First-principles data

According to BLYP, monoclinic ZnV₂O₆ (C2, no. 5) has a volume of 14.4 Å³/atom.

At the TM level, monoclinic InGa₃NAs₃ (Pm, no. 6) (remark: doubtful: it includes the strain energy of another functional's geometry) shows a formation energy of -0.16 eV/atom.